DFT results

## tetragonal CsRbCa2Bi2 (P4mm)
r2SCAN results
length of lattice vector a: 5.498 Å
c lattice constant: 8.819 Å

## Sc2Zn3In3 (Pmmm)
HSE06 results
heat of formation: -0.35 eV per atom

## tetragonal MgCd2Zn2O5 (I-4m2), Hg substituting for Zn, on 1 of 10 sublattice sites
PBEsol results
ΔE_sub: 2.51 eV

## (11-20) trigonal CsHgBiF6 surface (P312), 12.5 Å thin film
r2SCAN results
surface energy: 0.14 J/m²

## (110) tetragonal Sr4Mg3Ag surface (P4/mmm), 11.4 Å thin film
r2SCAN results
⟨dNN⟩: 3.387 Å
z_max − z_min of the slab's atomic positions: 9.386 Å
shortest interatomic contact: 3.230 Å

## monoclinic Hg7Se3Te4 (Cm), Li substituting for Hg (site 6 of 7), on 1 of 21 sublattice sites
r2SCAN results
length of lattice vector a: 7.819 Å
lattice constant b: 4.514 Å
c lattice constant: 25.96 Å
mean distance between the dopant and its 4 nearest neighbours: 2.688 Å
relative change in volume per atom: -1.043 %

## (11-20) rhombohedral LaPt4CuGa2 surface (R-3m), 8.5 Å thin film
PET-OMat-S (machine-learned potential) results
surface energy: 1.14 J/m²

## (11-20) trigonal NaCuBrI surface (P3m1), 6.5 Å thin film
HSE06 results
⟨dNN⟩: 2.549 Å
z_max − z_min of the slab's atomic positions: 4.785 Å
shortest interatomic contact: 2.375 Å

## orthorhombic InBi (indium bismuthide) (Pmmn), (010) surface plane, 16.9 Å thin film
LDA results
computed bandgap: 0.00 eV

## tetragonal YHfCu4 (P4/mmm)
HSE06 results
near-Fermi-level density of states (DOS, window half-width ≈ 0.4 eV): 0.309 states/eV per atom

## (100) tetragonal ScAsTe surface (P4/nmm), 9.7 Å thin film
r2SCAN results
⟨dNN⟩: 2.833 Å
z_max − z_min of the slab's atomic positions: 8.175 Å
shortest interatomic contact: 2.673 Å

## (101) tetragonal Nb5Cr4Fe surface (P4/mmm), 6.0 Å thin film
HSE06 results
near-Fermi-level density of states (DOS, window half-width ≈ 0.2 eV): 0.572 states/eV per atom
spin polarization P close to the Fermi level: -12.11 %
largest on-site spin moment: 3.853 μB

## monoclinic Sb2AsS2 (C2/m), Cr substituting for Sb (3-fold site), on 1 of 12 sublattice sites
r2SCAN+rVV10 results
M_tot per cell: 3 μB
largest on-site spin moment: 2.998 μB

## (100) tetragonal LaInO surface (P4/nmm), 4.0 Å thin film
r2SCAN results
remark: doubtful
near-Fermi-level density of states (DOS, window half-width ≈ 0.2 eV): 0.517 states/eV per atom

## fergusonite YNbO4 (C2/c), Li substituting for Nb, 1 in 8
r2SCAN results
M_tot per cell: 4 μB
largest on-site spin moment: 0.783 μB

## triclinic Ni6Au2Sn4BiSb (P1)
HSE06 results
near-Fermi-level density of states (DOS, window half-width ≈ 0.4 eV): 0.340 states/eV per atom
enthalpy of mixing ΔH_mix from the Cm end members Ni3AuSn2Sb and Ni3AuSn2Bi: 0.440 meV atom⁻¹

## PtS2 (Fd-3m)
LDA results
computed bandgap: 1.17 eV
experimental value: PtS2 (P-3m1): band gap 0.95 eV (layer-type structure)

## MnNiS4, As substituting for S (next to 1 Mn and 2 Ni) in a sheet, on 1 of 24 sublattice sites
HISS results
M_tot per cell: 17 μB
largest on-site spin moment: 3.569 μB

## orthorhombic MgNiSi (Pnma)
LDA results
remark: doubtful: it includes the strain energy of another functional's geometry
heat of formation: -0.50 eV per atom

## (101) tetragonal SmB2C2 surface (P4/mbm), 7.6 Å thin film
PBEsol results
surface energy: 1.98 J/m²

## monoclinic Y2C3N6 (C2/m)
WC results
remark: doubtful: it includes the strain energy of another functional's geometry
heat of formation: -0.85 eV per atom

## wurtzite-stannite copper zinc germanium sulfide
r2SCAN results
median energy of optical transitions: 5.365 eV

## CrTi3C3N (Cm), neutral C vacancy (site 1 of 3), 32-atom cell
HISS results
M_tot per cell: 0.115 μB
largest on-site spin moment: 2.405 μB

## WMoS3Se, vanadium substituting for W in a sheet, on 1 of 6 sublattice sites
PBEsol results
remark: doubtful
workfunction: 5.95 eV